DFT results

Within DFT (r2SCAN), CdHo4Rh (F-43m, No. 216) is found to have a K_0 of 64 GPa.